{"compound": "TS of the addition channel leading to V(NH2NH)(OH)Cl3 in the gas-phase reaction of VOCl3 with N2H4", "system": "on the singlet potential energy surface", "method": "ωB97X-D3(BJ)", "modulus of the imaginary frequency ω‡ [cm^-1]": 1651, "Hirshfeld charge of the first reactant fragment [e]": -0.42}
{"compound": "transition state of the gas-phase reaction Al(CH3CH(CH3)O)(CH3)2 + Si(CH3)(OSiH3)3 → Al(CH3)3 + Si(OSiH3)3(OCH(CH3)2)", "system": "singlet path; second reactant: a molecular model of a methyl; surface modeled: a low-k organosilicate", "method": "ωB97X-D3(BJ)", "remark": "another of the model's groups binds in the highest saddle, which may lie too low", "modulus of the imaginary frequency ω‡ [cm^-1]": 71, "Al–H bond length (additional bond between the reactants) [angstrom]": 1.91, "Mayer bond order (MBO) of the additional Al–H bond linking the reactants": 0.17, "Hirshfeld charge of the first reactant fragment [e]": 0.13}
{"compound": "transition state of the gas-phase reaction Hf(N(CH3)2)3Cp + SiH3OH → Hf(N(CH3)2)3(OSiH3) + CpH", "system": "singlet path; second reactant: a molecular model of a lone silanol, in its smallest model; surface modeled: silica", "method": "ωB97X-D3(BJ)", "modulus of the imaginary frequency ω‡ [cm^-1]": 1119, "Hirshfeld charge of the first reactant fragment [e]": 0.11}
{"compound": "the transition state of the gas-phase oxidative addition Ru(CO)4 + H2O → RuH(OH)(CO)4", "system": "singlet path", "method": "ωB97X-D3(BJ)", "modulus of the imaginary frequency ω‡ [cm^-1]": 1389, "Hirshfeld charge of the first reactant fragment [e]": 0.19}
{"compound": "transition state of the gas-phase ligand exchange Rh(acac)(cod) + AlH3 → RhH(cod) + AlH2(acac)", "system": "singlet path, step 2 of 2; acac: acetylacetonate, cod: 1,5-cyclooctadiene", "method": "ωB97X-D3(BJ)", "modulus of the imaginary frequency ω‡ [cm^-1]": 68, "Rh–Al bond length (additional bond between the reactants) [angstrom]": 2.67, "Mayer bond order (MBO) of the additional Rh–Al bond linking the reactants": 0.38, "Hirshfeld charge of the first reactant fragment [e]": 0.19}
{"compound": "transition state of the gas-phase oxidative addition Rh(acac)(cod) + HI → RhH(acac)(cod)I", "system": "singlet path; acac: acetylacetonate, cod: 1,5-cyclooctadiene", "method": "ωB97X-D3(BJ)", "modulus of the imaginary frequency ω‡ [cm^-1]": 116, "Hirshfeld charge of the first reactant fragment [e]": 0.17}
{"compound": "TS of the oxidative addition PtCl2(CO)(g) + CH4(g) → PtH(CH3)Cl2(CO)(g)", "system": "on the singlet potential energy surface", "method": "ωB97X-D3(BJ)", "modulus of the imaginary frequency ω‡ [cm^-1]": 698, "Hirshfeld charge of the first reactant fragment [e]": -0.06}
{"compound": "the transition state of the gas-phase reaction Mo(CO)5 + cyclo[NHSiH2NHSiH2] → MoH(cyclo[NSiH2NHSiH2])(CO)5", "system": "singlet path; second reactant: a molecular model of a silazane ring of two Si; surface modeled: silicon nitride", "method": "ωB97X-D3(BJ)", "modulus of the imaginary frequency ω‡ [cm^-1]": 1066, "C–H bond length (additional bond between the reactants) [angstrom]": 1.75, "Mayer bond order (MBO) of the additional C–H bond linking the reactants": 0.18, "Hirshfeld charge of the first reactant fragment [e]": 0.27}
{"compound": "transition state of the gas-phase reaction RuO4 + SiF(OH)(OSiH3)2 → RuO3(OSiF(OSiH3)2)(OH)", "system": "singlet path; second reactant: a molecular model of a silanol beside a fluoride; surface modeled: silica", "method": "ωB97X-D3(BJ)", "modulus of the imaginary frequency ω‡ [cm^-1]": 885, "Hirshfeld charge of the first reactant fragment [e]": 0.20}
{"compound": "gas-phase ligand-exchange TS for SiCl4 + AlH(CH3)2 → SiHCl3 + Al(CH3)2Cl", "system": "singlet PES, step 2/2", "method": "ωB97X-D3(BJ)", "modulus of the imaginary frequency ω‡ [cm^-1]": 79, "Si–Al bond length (additional bond between the reactants) [angstrom]": 2.90, "Mayer bond order (MBO) of the additional Si–Al bond linking the reactants": 0.16, "Hirshfeld charge of the first reactant fragment [e]": -0.08}
{"compound": "transition state of the gas-phase ligand exchange SiCl(CH3)3 + SiH3N(CH3)2 → Si(CH3)3(N(CH3)2) + SiH3Cl", "system": "on the singlet potential energy surface", "method": "ωB97X-D3(BJ)", "modulus of the imaginary frequency ω‡ [cm^-1]": 131, "Hirshfeld charge of the first reactant fragment [e]": -0.15}
{"compound": "transition state of the gas-phase abstraction Ru(EtCp)2 + OH → Ru(cyclo[C(CHCH3)CHCHCHCH])(EtCp) + H2O", "system": "S = 1/2 pathway", "method": "ωB97X-D3(BJ)", "modulus of the imaginary frequency ω‡ [cm^-1]": 598, "Hirshfeld charge of the first reactant fragment [e]": 0.12, "sum of atomic spin populations over the first reactant": 0.32}
{"compound": "transition state of the gas-phase abstraction Cu(acac)2 + OH → Cu(CH3C(O)CHC(CH2)O)(acac) + H2O", "system": "triplet path; acac: acetylacetonate", "method": "ωB97X-D3(BJ)", "modulus of the imaginary frequency ω‡ [cm^-1]": 1431, "C–O bond length (additional bond between the reactants) [angstrom]": 2.48, "Mayer bond order (MBO) of the additional C–O bond linking the reactants": 0.14, "Hirshfeld charge of the first reactant fragment [e]": 0.11, "sum of atomic spin populations over the first reactant": 1.40}
{"compound": "the transition state of the gas-phase abstraction Ir(EtCp)(chd) + H → Ir(cyclo[CH2CHCHCHCHCH])(EtCp) + H2", "system": "doublet path; chd: 1,3-cyclohexadiene", "method": "ωB97X-D3(BJ)", "modulus of the imaginary frequency ω‡ [cm^-1]": 1262, "Hirshfeld charge of the first reactant fragment [e]": 0.04, "sum of atomic spin populations over the first reactant": 0.57}
{"compound": "transition state for the gas-phase silylation reaction BCl3 + SiH4 → BCl2SiH3 + HCl", "system": "on the singlet potential energy surface", "method": "ωB97X-D3(BJ)", "modulus of the imaginary frequency ω‡ [cm^-1]": 902, "B–H bond length (additional bond between the reactants) [angstrom]": 1.45, "Mayer bond order (MBO) of the additional B–H bond linking the reactants": 0.22, "Hirshfeld charge of the first reactant fragment [e]": -0.17}
{"compound": "gas-phase ligand-exchange TS for TiBr4 + Si2H6 → TiHBr3 + SiH3SiH2Br", "system": "on the singlet potential energy surface", "method": "ωB97X-D3(BJ)", "modulus of the imaginary frequency ω‡ [cm^-1]": 213, "Ti–Si bond length (additional bond between the reactants) [angstrom]": 3.17, "Mayer bond order (MBO) of the additional Ti–Si bond linking the reactants": 0.20, "Hirshfeld charge of the first reactant fragment [e]": 0.02}